First-principles data

protolysis reaction AlCl3(g) + CH3CH(CH3)OH(g) → Al(CH3CH(CH3)O)Cl2(g) + HCl(g)
functional: collision-limit rate theory on PW6B95-D3(BJ)//ωB97X-D3(BJ)
remark: the same calculation in ωB97M-V missed its lab check on rates; no saddle was found, and the real rate may be far lower; the pair may be trapped as a complex
log10 rate constant (upper bound, cm3 molecule-1 s-1, 100 °C, high-P limit): -12.5
log10 rate constant (upper bound, cm3 molecule-1 s-1, 200 °C, high-P limit): -12.1
log10 rate constant (upper bound, cm3 molecule-1 s-1, 300 °C, high-P limit): -11.9
log10 rate constant (upper bound, cm3 molecule-1 s-1, 400 °C, high-P limit): -11.8

the gas-phase ligand exchange TaF5 + AlI3 → TaF4I + AlFI2
functional: collision-limit rate theory on r2SCAN-D4//ωB97X-D3(BJ)
remark: not checked against measurements; no saddle was found, and the real rate may be far lower
log10 rate constant (upper bound, cm3 molecule-1 s-1, 100 °C, high-P limit): -10.7
log10 rate constant (upper bound, cm3 molecule-1 s-1, 200 °C, high-P limit): -10.3
log10 rate constant (upper bound, cm3 molecule-1 s-1, 300 °C, high-P limit): -10.0
log10 rate constant (upper bound, cm3 molecule-1 s-1, 400 °C, high-P limit): -9.9

gas-phase reaction Hf(N(CH3)2)3Cp + Si(OH)(NH2)3 → Hf(OSi(NH2)3)(N(CH3)2)2Cp + HN(CH3)2, second reactant: a molecular model of a silanol on nitride; surface modeled: silicon nitride
functional: collision theory for hard spheres 5 Å across
remark: not checked against measurements; no saddle was found, and the real rate may be far lower
log10 rate constant (upper bound, cm3 molecule-1 s-1, 100 °C, high-P limit): -9.6
log10 rate constant (upper bound, cm3 molecule-1 s-1, 200 °C, high-P limit): -9.5
log10 rate constant (upper bound, cm3 molecule-1 s-1, 300 °C, high-P limit): -9.5
log10 rate constant (upper bound, cm3 molecule-1 s-1, 400 °C, high-P limit): -9.5

ligand-exchange channel of the gas-phase HfF4 + SiH3N(CH3)2 reaction leading to Hf(N(CH3)2)F3 + SiH3F
functional: collision-limit rate theory on PW6B95-D3(BJ)//ωB97X-D3(BJ)
remark: not checked against measurements; no saddle was found, and the real rate may be far lower; a second search found a slower path, over a saddle
log10 rate constant (upper bound, cm3 molecule-1 s-1, 100 °C, high-P limit): -12.2
log10 rate constant (upper bound, cm3 molecule-1 s-1, 200 °C, high-P limit): -11.6
log10 rate constant (upper bound, cm3 molecule-1 s-1, 300 °C, high-P limit): -11.2
log10 rate constant (upper bound, cm3 molecule-1 s-1, 400 °C, high-P limit): -11.0

bimolecular gas-phase exchange MoBr4 + AlCl3 → MoBr3Cl + AlBrCl2
functional: collision-limit rate theory on ωB97M-V//ωB97X-D3(BJ)
remark: not checked against measurements; no saddle was found, and the real rate may be far lower
log10 rate constant (upper bound, cm3 molecule-1 s-1, 100 °C, high-P limit): -9.9
log10 rate constant (upper bound, cm3 molecule-1 s-1, 200 °C, high-P limit): -9.8
log10 rate constant (upper bound, cm3 molecule-1 s-1, 300 °C, high-P limit): -9.7
log10 rate constant (upper bound, cm3 molecule-1 s-1, 400 °C, high-P limit): -9.6

the gas-phase protolysis NbCl5 + HCOOH → Nb(HCOO)Cl4 + HCl
functional: collision-limit rate theory on PBE0-D3(BJ)//ωB97X-D3(BJ)
remark: the same calculation in ωB97M-V missed its lab check on rates; no saddle was found, and the real rate may be far lower; a second search found a slower path, over a saddle
log10 rate constant (upper bound, cm3 molecule-1 s-1, 100 °C, high-P limit): -10.0
log10 rate constant (upper bound, cm3 molecule-1 s-1, 200 °C, high-P limit): -10.0
log10 rate constant (upper bound, cm3 molecule-1 s-1, 300 °C, high-P limit): -10.1
log10 rate constant (upper bound, cm3 molecule-1 s-1, 400 °C, high-P limit): -10.1

bimolecular gas-phase exchange NbBr5 + AlCl3 → NbBr4Cl + AlBrCl2
functional: collision-limit rate theory on CCSD(T)//ωB97X-D3(BJ)
remark: not checked against measurements; no saddle was found, and the real rate may be far lower
log10 rate constant (upper bound, cm3 molecule-1 s-1, 100 °C, high-P limit): -9.8
log10 rate constant (upper bound, cm3 molecule-1 s-1, 200 °C, high-P limit): -9.7
log10 rate constant (upper bound, cm3 molecule-1 s-1, 300 °C, high-P limit): -9.7
log10 rate constant (upper bound, cm3 molecule-1 s-1, 400 °C, high-P limit): -9.6

the gas-phase insertion NbBr5 + SiH2 → Nb(SiH2Br)Br4
functional: collision theory for hard spheres 5 Å across
remark: not checked against measurements; no saddle was found, and the real rate may be far lower; may be far slower at low pressure
log10 rate constant (upper bound, cm3 molecule-1 s-1, 100 °C, high-P limit): -9.4
log10 rate constant (upper bound, cm3 molecule-1 s-1, 200 °C, high-P limit): -9.3
log10 rate constant (upper bound, cm3 molecule-1 s-1, 300 °C, high-P limit): -9.3
log10 rate constant (upper bound, cm3 molecule-1 s-1, 400 °C, high-P limit): -9.3

insertion reaction ZrCl4 + SiCl2 → Zr(SiCl3)Cl3 in the gas phase
functional: collision-limit rate theory on ωB97M-V//ωB97X-D3(BJ)
remark: this method missed its lab check on rates; no saddle was found, and the real rate may be far lower; may be far slower at low pressure; the bond is only partly broken in the product
log10 rate constant (upper bound, cm3 molecule-1 s-1, 100 °C, high-P limit): -9.9
log10 rate constant (upper bound, cm3 molecule-1 s-1, 200 °C, high-P limit): -10.6
log10 rate constant (upper bound, cm3 molecule-1 s-1, 300 °C, high-P limit): -11.2
log10 rate constant (upper bound, cm3 molecule-1 s-1, 400 °C, high-P limit): -11.6

gas-phase ligand exchange CoCp2 + AlH3 → CoHCp + AlH2Cp
functional: collision-limit rate theory on r2SCAN-D4//ωB97X-D3(BJ)
remark: not checked against measurements; no saddle was found, and the real rate may be far lower; needs a change of spin, so may be far slower
log10 of an upper bound on the rate constant in cm³ molecule⁻¹ s⁻¹ (100 °C, quartet path, high-pressure limit): -22.4
log10 of an upper bound on the rate constant in cm³ molecule⁻¹ s⁻¹ (200 °C, quartet path, high-pressure limit): -18.9
log10 of an upper bound on the rate constant in cm³ molecule⁻¹ s⁻¹ (300 °C, quartet path, high-pressure limit): -16.6
log10 of an upper bound on the rate constant in cm³ molecule⁻¹ s⁻¹ (400 °C, quartet path, high-pressure limit): -15.0

the gas-phase protolysis CoCl2 + HI → CoClI + HCl
functional: collision-limit rate theory on PW6B95-D3(BJ)//ωB97X-D3(BJ)
remark: the same calculation in ωB97M-V missed its lab check on rates; no saddle was found, and the real rate may be far lower
log10 rate constant (upper bound, cm3 molecule-1 s-1, 100 °C, high-P limit): -9.6
log10 rate constant (upper bound, cm3 molecule-1 s-1, 200 °C, high-P limit): -9.5
log10 rate constant (upper bound, cm3 molecule-1 s-1, 300 °C, high-P limit): -9.5
log10 rate constant (upper bound, cm3 molecule-1 s-1, 400 °C, high-P limit): -9.4

bimolecular gas-phase exchange Nb(CH3)3Cl2 + AlH3 → NbH(CH3)3Cl + AlH2Cl
functional: collision-limit rate theory on PBE0-D3(BJ)//ωB97X-D3(BJ)
remark: not checked against measurements; no saddle was found, and the real rate may be far lower
log10 rate constant (upper bound, cm3 molecule-1 s-1, 100 °C, high-P limit): -9.4
log10 rate constant (upper bound, cm3 molecule-1 s-1, 200 °C, high-P limit): -9.4
log10 rate constant (upper bound, cm3 molecule-1 s-1, 300 °C, high-P limit): -9.3
log10 rate constant (upper bound, cm3 molecule-1 s-1, 400 °C, high-P limit): -9.3

gas-phase protolysis Ni(acac)2 + CH3OH → Ni(CH3O)(acac) + Hacac, Hacac: acetylacetone (enol), acac: acetylacetonate
functional: collision-limit rate theory on PW6B95-D3(BJ)//ωB97X-D3(BJ)
remark: the same calculation in ωB97M-V missed its lab check on rates; no saddle was found, and the real rate may be far lower; a ground state's spin is unsure
log10 rate constant (upper bound, cm3 molecule-1 s-1, 100 °C, high-P limit): -22.3
log10 rate constant (upper bound, cm3 molecule-1 s-1, 200 °C, high-P limit): -19.3
log10 rate constant (upper bound, cm3 molecule-1 s-1, 300 °C, high-P limit): -17.3
log10 rate constant (upper bound, cm3 molecule-1 s-1, 400 °C, high-P limit): -15.9

gas-phase conversion of CuI to Cu(CH3O) via protonolysis by CH3OH with release of HI
functional: collision-limit rate theory on PW6B95-D3(BJ)//ωB97X-D3(BJ)
remark: the same calculation in ωB97M-V missed its lab check on rates; no saddle was found, and the real rate may be far lower
log10 rate constant (upper bound, cm3 molecule-1 s-1, 100 °C, high-P limit): -34.1
log10 rate constant (upper bound, cm3 molecule-1 s-1, 200 °C, high-P limit): -28.9
log10 rate constant (upper bound, cm3 molecule-1 s-1, 300 °C, high-P limit): -25.4
log10 rate constant (upper bound, cm3 molecule-1 s-1, 400 °C, high-P limit): -23.0

gas-phase abstraction MoHCp(CO)3 + H → MoCp(CO)3 + H2
functional: collision theory for hard spheres 5 Å across
remark: not checked against measurements; no saddle was found, and the real rate may be far lower
log10 rate constant (upper bound, cm3 molecule-1 s-1, 100 °C, high-P limit): -8.7
log10 rate constant (upper bound, cm3 molecule-1 s-1, 200 °C, high-P limit): -8.6
log10 rate constant (upper bound, cm3 molecule-1 s-1, 300 °C, high-P limit): -8.6
log10 rate constant (upper bound, cm3 molecule-1 s-1, 400 °C, high-P limit): -8.5

gas-phase conversion of CoCl2 to Co(NH2NH)Cl via protonolysis by N2H4 with release of HCl
functional: collision-limit rate theory on CCSD(T)//ωB97X-D3(BJ)
remark: the same calculation in ωB97M-V missed its lab check on rates; no saddle was found, and the real rate may be far lower; the pair may be trapped as a complex
log10 rate constant (upper bound, cm3 molecule-1 s-1, 100 °C, high-P limit): -17.6
log10 rate constant (upper bound, cm3 molecule-1 s-1, 200 °C, high-P limit): -15.6
log10 rate constant (upper bound, cm3 molecule-1 s-1, 300 °C, high-P limit): -14.4
log10 rate constant (upper bound, cm3 molecule-1 s-1, 400 °C, high-P limit): -13.5

insertion reaction NbCl5 + SiCl2 → Nb(SiCl3)Cl4 in the gas phase
functional: collision theory for hard spheres 5 Å across
remark: not checked against measurements; no saddle was found, and the real rate may be far lower; may be far slower at low pressure
log10 rate constant (upper bound, cm3 molecule-1 s-1, 100 °C, high-P limit): -9.6
log10 rate constant (upper bound, cm3 molecule-1 s-1, 200 °C, high-P limit): -9.5
log10 rate constant (upper bound, cm3 molecule-1 s-1, 300 °C, high-P limit): -9.5
log10 rate constant (upper bound, cm3 molecule-1 s-1, 400 °C, high-P limit): -9.5

bimolecular gas-phase exchange BBr3 + AlH(CH3)2 → BHBr2 + Al(CH3)2Br
functional: collision theory for hard spheres 5 Å across
remark: not checked against measurements; no saddle was found, and the real rate may be far lower
log10 rate constant (upper bound, cm3 molecule-1 s-1, 100 °C, high-P limit): -9.5
log10 rate constant (upper bound, cm3 molecule-1 s-1, 200 °C, high-P limit): -9.4
log10 rate constant (upper bound, cm3 molecule-1 s-1, 300 °C, high-P limit): -9.4
log10 rate constant (upper bound, cm3 molecule-1 s-1, 400 °C, high-P limit): -9.4

protolysis reaction ScCl3(g) + (CH3)2NNH2(g) → Sc(CH3N(CH3)NH)Cl2(g) + HCl(g)
functional: collision-limit rate theory on ωB97M-V//ωB97X-D3(BJ)
remark: this method missed its lab check on rates; no saddle was found, and the real rate may be far lower; the pair may be trapped as a complex
log10 rate constant (upper bound, cm3 molecule-1 s-1, 100 °C, high-P limit): -12.2
log10 rate constant (upper bound, cm3 molecule-1 s-1, 200 °C, high-P limit): -11.8
log10 rate constant (upper bound, cm3 molecule-1 s-1, 300 °C, high-P limit): -11.5
log10 rate constant (upper bound, cm3 molecule-1 s-1, 400 °C, high-P limit): -11.3

the gas-phase ligand exchange MoI4 + BH3 → MoHI3 + BH2I
functional: collision-limit rate theory on PBE0-D3(BJ)//ωB97X-D3(BJ)
remark: not checked against measurements; no saddle was found, and the real rate may be far lower
log10 rate constant (upper bound, cm3 molecule-1 s-1, 100 °C, high-P limit): -15.2
log10 rate constant (upper bound, cm3 molecule-1 s-1, 200 °C, high-P limit): -13.4
log10 rate constant (upper bound, cm3 molecule-1 s-1, 300 °C, high-P limit): -12.2
log10 rate constant (upper bound, cm3 molecule-1 s-1, 400 °C, high-P limit): -11.4

gas-phase ligand exchange RuCp2 + Al(CH3)3 → Ru(CH3)Cp + Al(CH3)2Cp
functional: collision-limit rate theory on r2SCAN-D4//ωB97X-D3(BJ)
remark: not checked against measurements; no saddle was found, and the real rate may be far lower; one step's saddle wasn't found in DFT
log10 rate constant (upper bound, cm3 molecule-1 s-1, 100 °C, high-P limit): -47.5
log10 rate constant (upper bound, cm3 molecule-1 s-1, 200 °C, high-P limit): -38.8
log10 rate constant (upper bound, cm3 molecule-1 s-1, 300 °C, high-P limit): -33.2
log10 rate constant (upper bound, cm3 molecule-1 s-1, 400 °C, high-P limit): -29.2

bimolecular gas-phase exchange CuI + Al(CH3)3 → Cu(CH3) + Al(CH3)2I
functional: collision-limit rate theory on CCSD(T)//ωB97X-D3(BJ)
remark: not checked against measurements; no saddle was found, and the real rate may be far lower; the pair may be trapped as a complex
log10 rate constant (upper bound, cm3 molecule-1 s-1, 100 °C, high-P limit): -12.0
log10 rate constant (upper bound, cm3 molecule-1 s-1, 200 °C, high-P limit): -11.4
log10 rate constant (upper bound, cm3 molecule-1 s-1, 300 °C, high-P limit): -10.9
log10 rate constant (upper bound, cm3 molecule-1 s-1, 400 °C, high-P limit): -10.6

the gas-phase ligand exchange YCl3 + BH3 → YHCl2 + BH2Cl
functional: collision-limit rate theory on PBE0-D3(BJ)//ωB97X-D3(BJ)
remark: not checked against measurements; no saddle was found, and the real rate may be far lower; the pair may be trapped as a complex
log10 rate constant (upper bound, cm3 molecule-1 s-1, 100 °C, high-P limit): -26.1
log10 rate constant (upper bound, cm3 molecule-1 s-1, 200 °C, high-P limit): -22.2
log10 rate constant (upper bound, cm3 molecule-1 s-1, 300 °C, high-P limit): -19.6
log10 rate constant (upper bound, cm3 molecule-1 s-1, 400 °C, high-P limit): -17.8

bimolecular gas-phase abstraction step Br + SiH2(CH3)2 → SiH(CH3)2 + HBr
functional: collision-limit rate theory on PW6B95-D3(BJ)//ωB97X-D3(BJ)
remark: no saddle was found, and the real rate may be far lower
log10 rate constant (upper bound, cm3 molecule-1 s-1, 100 °C, high-P limit): -11.1
log10 rate constant (upper bound, cm3 molecule-1 s-1, 200 °C, high-P limit): -10.3
log10 rate constant (upper bound, cm3 molecule-1 s-1, 300 °C, high-P limit): -9.9
log10 rate constant (upper bound, cm3 molecule-1 s-1, 400 °C, high-P limit): -9.7

the gas-phase oxidative addition RhH(CO)3 + SiH4 → RhH2(SiH3)(CO)3
functional: collision-limit rate theory on PBE0-D3(BJ)//ωB97X-D3(BJ)
remark: the same calculation in ωB97M-V missed its lab check on rates; no saddle was found, and the real rate may be far lower; may be far slower at low pressure
log10 rate constant (upper bound, cm3 molecule-1 s-1, 100 °C, high-P limit): -9.4
log10 rate constant (upper bound, cm3 molecule-1 s-1, 200 °C, high-P limit): -9.3
log10 rate constant (upper bound, cm3 molecule-1 s-1, 300 °C, high-P limit): -9.3
log10 rate constant (upper bound, cm3 molecule-1 s-1, 400 °C, high-P limit): -9.5

bimolecular gas-phase exchange MoCl4 + BH3 → MoHCl3 + BH2Cl
functional: collision-limit rate theory on CCSD(T)//ωB97X-D3(BJ)
remark: not checked against measurements; no saddle was found, and the real rate may be far lower
log10 rate constant (upper bound, cm3 molecule-1 s-1, 100 °C, high-P limit): -9.3
log10 rate constant (upper bound, cm3 molecule-1 s-1, 200 °C, high-P limit): -9.2
log10 rate constant (upper bound, cm3 molecule-1 s-1, 300 °C, high-P limit): -9.2
log10 rate constant (upper bound, cm3 molecule-1 s-1, 400 °C, high-P limit): -9.1

the gas-phase insertion AlH(CH3)2 + SiH2 → Al(SiH3)(CH3)2
functional: collision theory for hard spheres 5 Å across
remark: not checked against measurements; no saddle was found, and the real rate may be far lower; may be far slower at low pressure
log10 rate constant (upper bound, cm3 molecule-1 s-1, 100 °C, high-P limit): -9.3
log10 rate constant (upper bound, cm3 molecule-1 s-1, 200 °C, high-P limit): -9.3
log10 rate constant (upper bound, cm3 molecule-1 s-1, 300 °C, high-P limit): -9.2
log10 rate constant (upper bound, cm3 molecule-1 s-1, 400 °C, high-P limit): -9.2

the gas-phase oxidative addition Ir(C2H4)Cp + HCl → IrH(C2H4)CpCl
functional: collision theory for hard spheres 5 Å across
remark: not checked against measurements; no saddle was found, and the real rate may be far lower; may be far slower at low pressure
log10 rate constant (upper bound, cm3 molecule-1 s-1, 100 °C, high-P limit): -9.4
log10 rate constant (upper bound, cm3 molecule-1 s-1, 200 °C, high-P limit): -9.4
log10 rate constant (upper bound, cm3 molecule-1 s-1, 300 °C, high-P limit): -9.3
log10 rate constant (upper bound, cm3 molecule-1 s-1, 400 °C, high-P limit): -9.3

bimolecular gas-phase exchange Zn(C2H5)2 + AlH3 → ZnH(C2H5) + AlH2(C2H5)
functional: collision-limit rate theory on r2SCAN-D4//ωB97X-D3(BJ)
remark: not checked against measurements; no saddle was found, and the real rate may be far lower
log10 rate constant (upper bound, cm3 molecule-1 s-1, 100 °C, high-P limit): -9.3
log10 rate constant (upper bound, cm3 molecule-1 s-1, 200 °C, high-P limit): -9.3
log10 rate constant (upper bound, cm3 molecule-1 s-1, 300 °C, high-P limit): -9.3
log10 rate constant (upper bound, cm3 molecule-1 s-1, 400 °C, high-P limit): -9.2

gas-phase conversion of AlCl3 to Al(CH3O)Cl2 via protonolysis by CH3OH with release of HCl
functional: collision-limit rate theory on r2SCAN-D4//ωB97X-D3(BJ)
remark: the same calculation in ωB97M-V missed its lab check on rates; no saddle was found, and the real rate may be far lower; the pair may be trapped as a complex
log10 rate constant (upper bound, cm3 molecule-1 s-1, 100 °C, high-P limit): -11.6
log10 rate constant (upper bound, cm3 molecule-1 s-1, 200 °C, high-P limit): -11.1
log10 rate constant (upper bound, cm3 molecule-1 s-1, 300 °C, high-P limit): -10.9
log10 rate constant (upper bound, cm3 molecule-1 s-1, 400 °C, high-P limit): -10.6

gas-phase oxidative addition Ru(CH3)Cp(CO) + HCl → RuH(CH3)CpCl(CO)
functional: collision theory for hard spheres 5 Å across
remark: not checked against measurements; no saddle was found, and the real rate may be far lower; may be far slower at low pressure
log10 rate constant (upper bound, cm3 molecule-1 s-1, 100 °C, high-P limit): -9.4
log10 rate constant (upper bound, cm3 molecule-1 s-1, 200 °C, high-P limit): -9.4
log10 rate constant (upper bound, cm3 molecule-1 s-1, 300 °C, high-P limit): -9.3
log10 rate constant (upper bound, cm3 molecule-1 s-1, 400 °C, high-P limit): -9.3

the gas-phase ligand exchange ScBr3 + Zn(C2H5)2 → Sc(C2H5)Br2 + Zn(C2H5)Br
functional: collision-limit rate theory on r2SCAN-D4//ωB97X-D3(BJ)
remark: not checked against measurements; no saddle was found, and the real rate may be far lower
log10 rate constant (upper bound, cm3 molecule-1 s-1, 100 °C, high-P limit): -11.7
log10 rate constant (upper bound, cm3 molecule-1 s-1, 200 °C, high-P limit): -11.1
log10 rate constant (upper bound, cm3 molecule-1 s-1, 300 °C, high-P limit): -10.7
log10 rate constant (upper bound, cm3 molecule-1 s-1, 400 °C, high-P limit): -10.4